{"compound": "orthorhombic LuTeI", "space_group": "Cmcm, #63", "method": "r2SCAN+rVV10", "formation enthalpy [eV/atom]": -1.52}
{"compound": "trigonal KNaSO₄", "space_group": "P3m1, #156", "method": "r2SCAN+rVV10", "crystallographic density D_x [g cm⁻³]": 2.79, "formation energy with respect to competing phases [meV per atom]": 14, "cohesive energy of the solid [eV/atom]": 4.40}